Relaxed structures from a DFT study of the aqueous cleavage of the Ta-O bond of TaO(OH)2-OTaO(OH)2 (a cluster model of Ta2O5) by F⁻; 6 further explicit waters

They can include metastable forms and fragments. Learned potentials proposed many of the starting structures.

The reactants' complex (1 F, 16 H, 13 O and 2 Ta atoms, charge -1, singlet), relaxed in B3LYP-D4 in a continuum of water:
32
pbc="F F F"
O 1.893 -0.944 2.992
Ta 1.362 0.441 1.99
O -0.149 1.454 2.861
O 2.622 1.818 2.663
O -0.056 -0.389 0.908
Ta -0.929 -1.267 -0.558
O -2.748 -1.37 0.13
O 0.968 -0.817 -1.499
O -1.331 -1.662 -2.429
F 0.572 -0.502 -3.938
O 2.357 0.506 0.232
O -0.623 1.72 -3.45
O -0.448 -3.032 -0.01
O -1.512 0.805 -1.122
O -1.475 2.659 0.801
O 0.95 -3.397 2.251
H 0.105 2.093 3.544
H 2.662 2.712 2.293
H 1.609 -0.247 -0.978
H -0.765 -1.334 -3.166
H 3.243 0.893 0.194
H 0.389 -3.71 2.978
H -1.335 1.858 -4.092
H -0.154 0.883 -3.742
H -3.4 -0.667 -0.006
H 0.049 -3.203 0.84
H -1.206 1.194 -1.993
H -1.477 1.515 -0.421
H -1.046 2.253 1.599
H -2.379 2.875 1.076
H 1.286 -2.511 2.548
H 0.966 -0.627 -2.497

The products' complex (1 F, 16 H, 13 O and 2 Ta atoms, charge -1, singlet), relaxed in B3LYP-D4 in a continuum of water:
32
pbc="F F F"
O -1.529 2.795 -1.698
Ta -1.85 1.427 -0.614
O -2.215 2.335 1.131
O -1.149 -0.062 -1.748
O 0.186 1.386 0.22
Ta 1.229 -2.518 0.571
O 1.692 -4.221 0.715
O 2.578 -1.753 -0.601
O -0.5 -2.188 1.581
F -0.069 -2.483 -0.947
O -2.242 -0.371 0.864
O -3.746 1.165 -1.101
O 0.887 0.744 2.687
O 2.035 -1.656 2.198
O 0.702 0.605 -3.578
O 2.258 0.844 -1.402
H -2.121 3.299 1.132
H -0.834 -0.92 -1.403
H 2.54 -0.811 -0.895
H -0.432 -2.16 2.547
H -2.639 -0.082 1.699
H 1.318 -0.144 2.57
H 2.98 1.487 -1.464
H -4.226 0.44 -0.674
H 0.974 1.179 -0.349
H 0.118 0.58 3.253
H -1.552 -1.062 1.115
H 3.002 -1.657 2.262
H -0.049 0.372 -2.965
H 0.444 1.447 -3.984
H 0.405 1.149 1.169
H 1.804 0.835 -2.288

An intermediate (1 F, 16 H, 13 O and 2 Ta atoms, charge -1, singlet), relaxed in B3LYP-D4 in a continuum of water:
32
pbc="F F F"
O 1.015 -0.382 2.612
Ta 0.292 -1.359 1.299
O 0.735 -3.168 1.971
O -1.591 -1.252 1.901
O 0.083 -0.02 -0.102
Ta 0.114 0.736 -1.882
O 2.012 -0.048 -1.863
O 0.419 2.528 -1.245
O 0.491 1.211 -3.762
F -0.524 -1.113 -2.549
O -0.642 -2.678 -0.463
O -0.672 3.18 1.131
O -1.857 1.111 -1.958
O 2.167 -1.648 0.135
O -2.668 1.222 0.776
O 1.18 2.27 2.95
H 0.733 -3.967 1.426
H -2.225 -1.854 1.483
H 0.07 2.825 -0.358
H 1.137 0.822 -4.367
H -0.627 -2.181 -1.321
H 1.133 1.279 2.86
H -1.394 2.51 1.111
H -0.04 2.862 1.821
H 2.508 -0.141 -2.688
H -2.429 0.433 -2.346
H 2.203 -1.082 -0.716
H 2.437 -2.553 -0.085
H -2.306 0.404 1.176
H -2.436 1.154 -0.177
H 0.947 2.45 3.873
H -0.265 -3.552 -0.645

An intermediate (1 F, 16 H, 13 O and 2 Ta atoms, charge -1, singlet), relaxed in B3LYP-D4 in a continuum of water:
32
pbc="F F F"
O -0.339 2.702 -1.206
Ta 0.938 1.235 -0.743
O -0.184 0.157 -2.475
O 1.996 -0.508 -0.597
O -0.389 0.316 0.281
Ta -1.404 -1.362 0.591
O 0.061 -2.352 -0.218
O 1.874 2.182 0.612
O -0.638 -1.773 2.391
F -2.72 -0.254 1.603
O 2.104 1.724 -2.253
O 2.395 1.279 3.061
O -2.298 -0.796 -1.18
O -2.594 -2.919 0.556
O -3.008 1.894 -1.321
O 2.11 -1.244 2.143
H 0.322 -0.565 -2.879
H 2.787 -0.624 -1.142
H -0.156 3.268 -1.97
H -1.053 -1.409 3.187
H 2.123 1.354 -3.146
H 2.152 -1.017 1.186
H -2.855 0.924 -1.272
H 2.066 1.892 1.55
H 0.874 -1.83 -0.438
H -1.026 -0.258 -2.122
H 1.671 1.479 3.673
H -3.229 -3.205 -0.114
H -2.096 2.259 -1.272
H -2.93 -1.397 -1.599
H 1.164 -1.474 2.289
H 2.281 0.318 2.825

An intermediate (1 F, 16 H, 13 O and 2 Ta atoms, charge -1, singlet), relaxed in B3LYP-D4 in a continuum of water:
32
pbc="F F F"
O -0.339 2.263 -2.347
Ta -1.189 1.043 -1.083
O -0.918 2.168 0.493
O -1.158 -0.467 -2.28
O 0.586 0.162 -0.423
Ta 1.49 -1.908 -0.123
O 2.308 -3.443 0.254
O 0.789 -2.254 -2.014
O 2.019 -0.904 1.561
F 3.018 -1.031 -1.103
O -2.102 -0.407 0.344
O -3.021 1.602 -1.42
O 0.482 1.028 2.673
O -0.36 -2.347 0.508
O -2.139 0.269 2.946
O 2.358 1.082 -2.891
H -0.401 1.924 1.289
H -0.468 -1.189 -2.263
H 1.421 -2.147 -2.74
H 2.598 -1.375 2.177
H -2.204 -0.092 1.285
H 1.077 0.309 2.322
H 2.519 0.377 -2.234
H -3.833 1.329 -0.97
H 1.471 1.427 -2.676
H 0.987 1.483 3.363
H -1.516 -1.223 0.414
H -0.591 -3.25 0.767
H -2.65 1.065 3.161
H -1.194 0.556 2.973
H 1.092 0.776 0.127
H -0.13 3.174 -2.089

The products' complex (1 F, 16 H, 13 O and 2 Ta atoms, charge -1, singlet), relaxed in B3LYP-D4 in a continuum of water:
32
pbc="F F F"
O 1.06 3.659 -1.227
Ta 0.49 2.46 -0.037
O -0.624 3.738 1.009
O 1.627 0.817 -0.549
O 1.924 2.495 1.436
Ta -0.591 -2.536 -0.282
O -1.637 -3.784 0.77
O 0.644 -1.968 1.046
O -1.705 -0.91 0.167
F 0.581 -3.987 -0.922
O -0.573 1.008 1.647
O -0.951 1.588 -1.116
O 0.629 -1.268 -1.588
O -1.688 -2.727 -1.889
O -0.56 0.271 -3.473
O 1.922 0.02 2.479
H -1.051 3.381 1.801
H 2.453 0.673 -0.067
H 1.155 -1.265 1.504
H -1.065 0.265 1.211
H 0.143 0.575 2.155
H 0.176 -0.883 -2.382
H 2.066 0.963 2.187
H -1.304 0.748 -0.758
H 1.84 3.227 2.065
H 1.077 -0.458 -1.136
H -2.627 -0.903 -0.129
H -1.975 -2.044 -2.511
H -1.432 0.004 -3.8
H -0.745 0.88 -2.713
H -1.448 -4.006 1.694
H 2.19 -0.034 3.407

The products' complex (1 F, 16 H, 13 O and 2 Ta atoms, charge -1, singlet), relaxed in B3LYP-D4 in a continuum of water:
32
pbc="F F F"
O 2.579 -0.732 2.714
Ta 1.292 -1.854 1.718
O -0.082 -0.454 2.276
O 2.769 -2.878 0.903
O 0.987 -3.162 3.123
Ta -1.945 0.324 -1.479
O -1.446 0.703 0.33
O -3.783 0.938 -1.2
O -2.167 -1.59 -0.797
F 0.008 -0.078 -1.883
O -0.096 -2.493 0.572
O 1.764 -0.406 0.065
O 0.697 3.423 -1.253
O -1.435 2.108 -2.278
O -2.365 -0.441 -3.26
O 1.895 2.135 0.817
H 0.203 0.248 2.878
H 3.393 -2.51 0.262
H -4.42 0.976 -1.929
H -2.145 2.754 -2.405
H -0.892 -2.154 0.07
H 1.11 -0.368 -0.676
H 1.318 3.548 -1.986
H 1.851 0.543 0.377
H 1.44 2.616 0.075
H -2.44 -2.271 -1.428
H 1.315 2.25 1.585
H -0.072 2.93 -1.647
H -2.391 -1.368 -3.534
H -0.955 0.257 1.078
H 1.539 -3.181 3.919
H 2.474 0.186 2.995

The reactants' complex (1 F, 16 H, 13 O and 2 Ta atoms, charge -1, singlet), relaxed in B3LYP-D4 in a continuum of water:
32
pbc="F F F"
O -0.714 0.191 2.819
Ta -0.305 -1.081 1.629
O 0.934 -2.146 2.763
O -1.885 -2.24 1.836
O -0.893 -0.228 -0.051
Ta -0.778 0.869 -1.626
O 0.783 1.724 -0.629
O -0.666 2.462 -2.822
O 0.211 -0.318 -2.724
F 1.627 -2.265 -1.988
O 0.256 -2.758 0.082
O -1.322 2.684 2.116
O -2.523 0.397 -2.413
O 1.598 -0.079 1.051
O 3.41 -1.554 -0.242
O -2.094 2.258 -0.362
H 1.591 -2.744 2.381
H -2.559 -2.001 2.488
H -0.166 3.266 -2.627
H 0.785 -1.106 -2.452
H 0.79 -2.578 -0.755
H -2.27 3.119 -0.773
H -1.109 1.764 2.443
H -2.045 2.996 2.68
H 1.299 2.441 -1.023
H -3.35 0.862 -2.226
H 1.406 0.675 0.41
H 2.308 -0.635 0.618
H 4.097 -1.003 -0.646
H 2.81 -1.827 -0.99
H -1.81 2.446 0.587
H 0.586 -3.594 0.443
